First-principles data

When Ba₅Sb₃ (P6₃/mcm) is calculated with HSE06 hybrid DFT, the computed energy band gap is 0.33 eV.